First-principles data

With r2SCAN+rVV10, we obtain for ZrSn2O6 (Pca2_1) a mass per unit volume of 6.55 g/cm^3, a ΔE vs. competing phases of 26 meV/atom and an energy of cohesion of 5.88 eV atom⁻¹.
Calculations on Cu2CrO5 (C2/c) with r2SCAN yield a mass per unit volume of 4.73 g/cm^3, a ΔE vs. competing phases of 31 meV/atom and an energy of cohesion of 4.42 eV atom⁻¹.
With r2SCAN+U+rVV10, we obtain for AuVCl6 (P-1) a mass per unit volume of 3.49 g/cm^3 and a ΔE vs. competing phases of 36 meV/atom.
With r2SCAN+rVV10, we obtain for MgPtTe (F-43m) a mass per unit volume of 9.08 g/cm^3, a ΔE vs. competing phases of 77 meV/atom, an energy of cohesion of 4.19 eV atom⁻¹ and a density of states at the Fermi energy of 0.13 per eV per atom.
Calculations on Cu2RuO4 (Imma) with r2SCAN yield a mass per unit volume of 6.40 g/cm^3, a ΔE vs. competing phases of 69 meV/atom, an energy of cohesion of 4.52 eV atom⁻¹ and a density of states at the Fermi energy of 0.15 per eV per atom.
Calculations on PmScSiO5 (P2_12_12_1) with r2SCAN yield a mass per unit volume of 5.04 g/cm^3 and a ΔE vs. competing phases of 46 meV/atom.
Calculations on Mg5Se3S2 (C2/m) with r2SCAN+rVV10 yield a mass per unit volume of 3.66 g/cm^3, a ΔE vs. competing phases of 11 meV/atom and an energy of cohesion of 3.89 eV atom⁻¹.
Calculations on Ce2CrN3 (Immm) with r2SCAN yield a mass per unit volume of 7.59 g/cm^3, a ΔE vs. competing phases of -59 meV/atom, an energy of cohesion of 5.78 eV atom⁻¹ and a density of states at the Fermi energy of 0.38 per eV per atom.
Calculations on CrTiF8 (P-1) with r2SCAN+U+rVV10 yield a mass per unit volume of 3.17 g/cm^3 and a ΔE vs. competing phases of 10 meV/atom.
With r2SCAN, we obtain for SrMgIn2O5 (Pnnm) a mass per unit volume of 5.97 g/cm^3, a ΔE vs. competing phases of 52 meV/atom and an energy of cohesion of 4.85 eV atom⁻¹.
Calculations on Li3Mn8Al5 (I4/mmm) with r2SCAN yield a mass per unit volume of 4.31 g/cm^3, an energy of cohesion of 3.16 eV atom⁻¹ and a density of states at the Fermi energy of 0.524 per eV per atom.
Calculations on AgZn5C3 (P-1) with r2SCAN yield a mass per unit volume of 6.41 g/cm^3, a ΔE vs. competing phases of 64 meV/atom, an energy of cohesion of 3.63 eV atom⁻¹ and a density of states at the Fermi energy of 0.18 per eV per atom.
With r2SCAN, we obtain for chalcopyrite CuAlS2 (I-42d) a mass per unit volume of 3.50 g/cm^3, a ΔE vs. competing phases of -62 meV/atom and an energy of cohesion of 4.32 eV atom⁻¹. Experiment gives CuAlS2 (I-42d) a density of 3.45 g/cm³.
With r2SCAN+U, we obtain for NiFeHTeO6 (Pc) a mass per unit volume of 5.66 g/cm^3 and a ΔE vs. competing phases of 25 meV/atom.
With r2SCAN, we obtain for CaIn2TiO6 (Pc) a mass per unit volume of 5.68 g/cm^3, a ΔE vs. competing phases of 45 meV/atom and an energy of cohesion of 5.46 eV atom⁻¹.
Calculations on Ba2MgMn2Zn5Ge2As2 (I4/mmm) with r2SCAN yield a mass per unit volume of 5.84 g/cm^3, a ΔE vs. competing phases of 69 meV/atom, an energy of cohesion of 2.87 eV atom⁻¹ and a density of states at the Fermi energy of 0.12 per eV per atom.
With r2SCAN, we obtain for K2Sr3Si8 (P1) (spin-restricted) a mass per unit volume of 2.43 g/cm^3 and an energy of cohesion of 3.66 eV atom⁻¹.
Calculations on Sr2ZnO2(SeO4) (Pca21) with r2SCAN yield a mass per unit volume of 4.54 g/cm^3, a ΔE vs. competing phases of 21 meV/atom and an energy of cohesion of 4.49 eV atom⁻¹.
Calculations on Cs4Pb4B4Se13 (P1) (no spin) with r2SCAN+rVV10 yield a mass per unit volume of 5.00 g/cm^3 and an energy of cohesion of 3.71 eV atom⁻¹.
With r2SCAN+U, we obtain for V3O4 (I41md) a mass per unit volume of 4.77 g/cm^3 and a ΔE vs. competing phases of -10 meV/atom.
With r2SCAN, we obtain for K3PdO2 (Pnma) a mass per unit volume of 3.20 g/cm^3, a ΔE vs. competing phases of 35 meV/atom and an energy of cohesion of 3.10 eV atom⁻¹.
Calculations on TiRu3B2 (Pmmn) with r2SCAN yield a mass per unit volume of 9.19 g/cm^3, a ΔE vs. competing phases of 72 meV/atom, an energy of cohesion of 6.48 eV atom⁻¹ and a density of states at the Fermi energy of 0.53 per eV per atom.
With r2SCAN, we obtain for Li6O2(O2) (P2/m) a mass per unit volume of 2.11 g/cm^3, a ΔE vs. competing phases of 35 meV/atom and an energy of cohesion of 3.85 eV atom⁻¹.
With r2SCAN+rVV10, we obtain for Bi4Se5 (P-3m1) a mass per unit volume of 7.90 g/cm^3, a ΔE vs. competing phases of 107 meV/atom, an energy of cohesion of 2.93 eV atom⁻¹ and a density of states at the Fermi energy of 0.37 per eV per atom.
Calculations on K21Sm5Th3Sb16 (R3) with r2SCAN+rVV10 yield a mass per unit volume of 3.66 g/cm^3 and a ΔE vs. competing phases of 117 meV/atom.
Calculations on cobalt(II) tellurite (R-3) with r2SCAN+U+rVV10 yield a mass per unit volume of 5.34 g/cm^3.
Calculations on Be7SiB2C2 (Fd-3m) with r2SCAN yield a mass per unit volume of 2.48 g/cm^3, a ΔE vs. competing phases of 55 meV/atom and an energy of cohesion of 5.03 eV atom⁻¹.
With r2SCAN, we obtain for Ca3Ag4Si3 (Amm2) a mass per unit volume of 5.22 g/cm^3, a ΔE vs. competing phases of 25 meV/atom, an energy of cohesion of 3.55 eV atom⁻¹ and a density of states at the Fermi energy of 0.29 per eV per atom.
With r2SCAN+rVV10, we obtain for Co3In3P4 (Fm-3m) a mass per unit volume of 6.65 g/cm^3, a ΔE vs. competing phases of 264 meV/atom, an energy of cohesion of 3.83 eV atom⁻¹ and a density of states at the Fermi energy of 0.32 per eV per atom.
With r2SCAN, we obtain for Y3ScP4 (Pm-3m) a mass per unit volume of 4.11 g/cm^3, a ΔE vs. competing phases of 38 meV/atom, an energy of cohesion of 5.53 eV atom⁻¹ and a density of states at the Fermi energy of 0.08 per eV per atom.
Calculations on Co3MnSe4 (Cm) with r2SCAN+rVV10 yield a mass per unit volume of 5.21 g/cm^3, a ΔE vs. competing phases of 61 meV/atom and an energy of cohesion of 4.05 eV atom⁻¹.
Calculations on ThFeRu2B2 (P-6m2) with r2SCAN yield a mass per unit volume of 9.15 g/cm^3, a ΔE vs. competing phases of 659 meV/atom, an energy of cohesion of 5.81 eV atom⁻¹ and a density of states at the Fermi energy of 0.65 per eV per atom.